Task: estimate the r2SCAN+D3(BJ)-ATM result for La$_{6}$CO$_{5}$ [#12].
Answer: density of states within about 0.4 eV of the Fermi level 0.370 states/eV per atom